Computed values

a learned potential, on slabs that it relaxed and DFT didn't predicts that NdCuO2 in P63/mmc has a ⟨γ⟩_Wulff (MLIP-relaxed slabs, not DFT-relaxed) of 0.97 J m⁻², a Wulff area fraction of the main facet family from slabs relaxed with a machine-learning potential but not with DFT of 47 %, a Wulff shape flatness (MLIP-relaxed slabs, no DFT relaxation) of 1, an elongation of the Wulff construction from slabs optimized with a machine learning interatomic potential but not with DFT of 1.65 and a sphericity Ψ of the Wulff construction from slabs optimized with a machine-learned interatomic potential and not with DFT of 0.90.
a learned potential, on slabs that it relaxed and DFT didn't gives EuRu2As2 in I4/mmm (face: (0 0 1)) a ⟨γ⟩_Wulff (MLIP-relaxed slabs, not DFT-relaxed) of 1.40 J m⁻², a Wulff area fraction of the main facet family from slabs relaxed with a machine-learning potential but not with DFT of 27 %, a Wulff shape flatness (MLIP-relaxed slabs, no DFT relaxation) of 1.76, an elongation of the Wulff construction from slabs optimized with a machine learning interatomic potential but not with DFT of 1, a sphericity Ψ of the Wulff construction from slabs optimized with a machine-learned interatomic potential and not with DFT of 0.92 and a relative area of the {001} form in the equilibrium morphology (slabs optimised with a machine-learning force field, not by DFT) of 21 %.
a learned potential, on slabs that it relaxed and DFT didn't predicts that YZrSb in I4/mmm (face: (0 0 1)) has a ⟨γ⟩_Wulff (MLIP-relaxed slabs, not DFT-relaxed) of 1.37 J m⁻², a Wulff area fraction of the main facet family from slabs relaxed with a machine-learning potential but not with DFT of 34 %, a Wulff shape flatness (MLIP-relaxed slabs, no DFT relaxation) of 1.25, an elongation of the Wulff construction from slabs optimized with a machine learning interatomic potential but not with DFT of 1, a sphericity Ψ of the Wulff construction from slabs optimized with a machine-learned interatomic potential and not with DFT of 0.93 and a relative area of the {001} form in the equilibrium morphology (slabs optimised with a machine-learning force field, not by DFT) of 26 %.
a learned potential, on slabs that it relaxed and DFT didn't predicts that cubic perovskite TlCaF3 has a ⟨γ⟩_Wulff (MLIP-relaxed slabs, not DFT-relaxed) of 0.49 J m⁻², a Wulff area fraction of the main facet family from slabs relaxed with a machine-learning potential but not with DFT of 54 %, a Wulff shape flatness (MLIP-relaxed slabs, no DFT relaxation) of 1, an elongation of the Wulff construction from slabs optimized with a machine learning interatomic potential but not with DFT of 1 and a sphericity Ψ of the Wulff construction from slabs optimized with a machine-learned interatomic potential and not with DFT of 0.91.